First-principles data

RbAuTi<sub>2</sub>Nb<sub>2</sub>O<sub>10</sub> [#11]
functional: r²SCAN
net magnetic moment μ: 0.00 Bohr magnetons per atom

barium zirconium sulfide (Ba<sub>3</sub>Zr<sub>2</sub>S<sub>7</sub>) [#136]
functional: r²SCAN+rVV10
elongation ratio of the Wulff shape: 1
flatness of the equilibrium crystal shape: 1.41
fractional area of the dominant set of symmetry-equivalent faces on the Wulff polyhedron: 40 %
average surface energy γ<sub>avg</sub> of the Wulff particle: 0.61 J/m2
formation energy at a particle size of 5 nm: -2.073 eV atom⁻¹
Wulff shape sphericity Ψ: 0.87

VSiN3 [P-3m1]
functional: r²SCAN
mass per unit volume: 3.70 g/cc
formation energy ΔE<sub>cp</sub> relative to the most competing phases: 226 meV/atom
crystal binding energy relative to isolated atoms: 5.65 eV atom⁻¹

cesium copper tin selenide (CsCuSnSe<sub>3</sub>) [#15]
functional: r²SCAN+rVV10
formation enthalpy: -0.73 eV atom⁻¹